{"compound": "trigonal ordered InSe0.25S0.75", "space_group": "P3m1, #156", "method": "PBE+D3(BJ)", "bulk modulus [GPa]": 29}
{"compound": "tetragonal ordered CoGe0.5Si0.5", "space_group": "P4/mmm, #123", "method": "DFT (PBEsol)", "average volume per atom [Å³/atom]": 11}
{"compound": "trigonal MgZn5O6", "space_group": "P3m1, #156", "system": "+2% strain along the [1-100] axis, no transverse cell relaxation", "method": "DFT (PBEsol)", "remark": "doubtful", "uniaxial stress (tension positive) [GPa]": 3.999}
{"compound": "FeB2", "space_group": "P6/mmm", "system": "+1.2% uniaxial strain along [0001]", "method": "DFT (PBEsol)", "mean strain normal to the load axis [%]": -0.326}
{"compound": "AuAg7InSn", "space_group": "Pm", "system": "-0.8% uniaxial strain along [001]", "method": "optB88-vdW", "density of states within about 0.2 eV of the Fermi energy [states/eV per atom]": 0.308}
{"compound": "fluorite-type copper dialuminide", "method": "DFT (PBE)", "ρ_calc [g/cc]": 4.014, "average distance from each atom to its closest neighbor [Å]": 2.509, "cell length a [Å]": 5.794, "mean distance d_avg of the 8 nearest atoms from the Cu site [Å]": 2.509, "measured": "CuAl2 (I4/mcm): density 4.35 g/cm³"}
{"compound": "wurtzite cadmium oxide", "system": "(11-20) biaxial strain, ε_∥ = +3%, ε_⊥ = 0", "method": "DFT (PBEsol)", "wavenumber of the lowest-lying optical phonon at the Brillouin zone centre (negative if imaginary) [cm-1]": 59.09}
{"compound": "NaHZnSiO4", "space_group": "P212121", "system": "+2.25% biaxial strain in the (100) plane", "method": "DFT (PBEsol)", "energy relative to the unstrained structure [meV per atom]": 4.643, "average in-plane normal stress (+ tensile, − compressive) [GPa]": 3.109}
{"compound": "CuBiSe2", "space_group": "R3m", "method": "DFT (PBEsol)", "density of states within about 0.2 eV of the Fermi energy [states/eV per atom]": 0.362, "mean magnitude of the group velocity on the Fermi surface [10⁵ m/s]": 3.371}
{"compound": "rhombohedral magnesium tin nitride", "space_group": "R3m, #160", "method": "PET-OMAD-S (machine-learned potential)", "C44 [GPa]": 45.39}
{"compound": "8H-silicon carbide", "system": "uniaxially strained by +0.75% along [11-20]", "method": "MACE-MPA-0+D3(BJ) (machine-learned potential)", "energy relative to the unstrained structure [meV per atom]": 0.732, "uniaxial stress (tension positive) [GPa]": 3.014}
{"compound": "cubic InAgO", "space_group": "F-43m, #216", "method": "RPBE", "average volume per atom [Å³/atom]": 18}
{"compound": "TiNbN2", "space_group": "Fd-3m", "method": "DFT (r2SCAN)", "remark": "doubtful: it includes the strain energy of another functional's geometry", "energy relative to the P4/mmm ordering [meV per atom]": -28.26}
{"compound": "CsLaTiNbO6", "space_group": "F-43m", "method": "DFT (PBE)", "density of states within about 0.2 eV of the Fermi energy [states/eV per atom]": 0.229}
{"compound": "rhombohedral Pb5C4Ge", "space_group": "R3m, #160", "method": "rev-vdW-DF2", "average volume per atom [Å³/atom]": 21}
{"compound": "molybdenum diselenide", "system": "freestanding sheet", "method": "DFT (PBEsol)", "VBM depth below vacuum [eV]": 5.4}